Li2MgSe2 (space group No. 137) was studied in r2SCAN+rVV10, where its shear modulus equals 22 GPa and its Young's modulus equals 56 GPa.